First-principles data

CaCu5-type LaCo5 (P6/mmm) by DFT (r2SCAN) -> formation energy 0.05 eV per atom